Calculated properties

At the HSE06 level, Bi2RuAlO6 (space group C2/m) shows a magnetic moment of 0.11 μ_B/atom. At the rSCAN level, ordered CsCl0.6Br0.4 (space group Cmmm) shows a calculated band gap of 5.40 eV. According to WC, ordered CrS0.5Se0.5 (space group P3m1) has an average DOS within approximately ±0.2 eV of the Fermi level of 0.592 states/eV per atom, an average Fermi velocity of 3.133 10⁵ m/s, a spin polarization ratio near the Fermi energy of 93.48 % and a largest local magnetic moment (spin contribution) of 3.533 μ_B. According to PBE, ordered Sn0.25Ge0.75O2 (space group Immm) has a harmonic mean of the directional hole effective masses of 1.370 m0. According to r²SCAN+D3(BJ), BiNbSi2 (space group P63mc) has a formation enthalpy of 0.70 eV atom⁻¹. At the PBE level, Cs2LiMnC6N6 (space group Fm-3m) (-2% uniaxial strain along [110]) (remark: doubtful) shows an average DOS within approximately ±0.4 eV of the Fermi level of 0.218 states/eV per atom and a spin polarization ratio near the Fermi energy of -99.90 %. At the SCAN level, W2CuAl5 (space group P4/mmm) shows a calculated band gap of 0.00 eV. According to MACE-MPA-0+D3(BJ) (machine-learned potential), ordered ScGa0.5Al0.5O3 (space group R3) has a Hill shear modulus of 90.80 GPa, a Hill-averaged Young's modulus of 233.7 GPa, an elastic stiffness constant C11 of 350.6 GPa, an elastic stiffness constant C12 of 164.8 GPa, an elastic stiffness constant C13 of 105.3 GPa and an elastic stiffness constant C33 of 240.9 GPa. According to PBE, Cr3Ga2C (space group P4132) has a formation enthalpy of 0.00 eV atom⁻¹. According to r²SCAN+D3(BJ), In2Ga6Se5S3 (space group P3m1) has a calculated minimum direct energy gap of 1.200 eV. At the MACE-MPA-0 (machine-learned potential) level, IrFe2Ni (space group P3m1) shows a lowest optical phonon frequency at Γ (imaginary shown as negative) of 31.90 1/cm. According to PBEsol, SrHfSb2Te2 (space group P4mm) has a formation enthalpy of -0.76 eV atom⁻¹. At the PBEsol level, CaZn3S3Se (space group P3m1) shows a me* of 0.17 m0. At the PBE level, FeCoPt (space group P3m1) shows a magnetic moment of 1.54 μ_B/atom. According to LDA, ordered AlP0.5Sb0.5 (space group R3m) has a calculated minimum direct energy gap of 0.310 eV. According to PBEsol, LiCdH2 (space group P4/mmm) has an average volume per atom of 11.5 A^3/atom.